At the r2SCAN level, chalcopyrite BeSiN₂ shows a 1D u_rms(Be) at 0 K of 0.057 Å, a 1D u_rms(Si) at 0 K of 0.037 Å and a 1D u_rms(N) at 0 K of 0.045 Å.

At the r2SCAN level, Cu₂O₂F in C2/c (remark: has imaginary modes) shows a softest phonon mode frequency (negative if unstable) of -344 cm-1.

At the r2SCAN level, alpha-SrCN₂ shows a vibrational frequency with the highest IR intensity of 2055 cm-1, an intensity of the strongest infrared line of 2087 km/mol, a combined IR intensity of all vibrational modes of 3519 km/mol and a maximum polar-mode LO frequency ω_LO of 2160 cm-1.

According to r2SCAN, AlCaSiO₄F in C2/c has an rms displacement of Si along the a axis at 298 K of 0.054 Å, an rms displacement of Si along the b axis at 298 K of 0.053 Å, a 298 K rms displacement ⟨u_c²⟩^(1/2) of silicon atoms of 0.061 Å, an rms displacement of O along the a axis at 298 K of 0.071 Å, an rms displacement of O along the b axis at 298 K of 0.069 Å and a 298 K rms displacement ⟨u_c²⟩^(1/2) of oxygen atoms of 0.084 Å.

According to r2SCAN, K₂P₂O₅F₂ in C2/c has a heat of formation of -2.59 eV per atom.

According to r²SCAN and r²SCAN+rVV10, CaGeTe₂ in Pm has a largest linear electro-optic coefficient of 53.3 pm/V, a (n³r)_max of 2738 pm/V and a max. EO figure of merit n³r/ε_r (ε_r parallel to the field) of 80.4 pm/V.

At the HSE06 + SOC level, n-type conduction in NbYCa₂O₆ in P2₁/c shows a S (900 K, doping 1e+18 cm⁻³) of -763 μV/K, a S (900 K, doping 1e+19 cm⁻³) of -565 μV/K, a S (900 K, doping 1e+20 cm⁻³) of -370 μV/K and a S (900 K, doping 1e+21 cm⁻³) of -190 μV/K.

According to r2SCAN, CaTeO₃ in P2₁ (remark: signs depend on the cell's orientation) has a d22 (SHG) of 1.99 pm/V, a d23 (SHG) of 1.00 pm/V, a d14 (SHG) of -0.40 pm/V and a d16 (SHG) of -0.14 pm/V.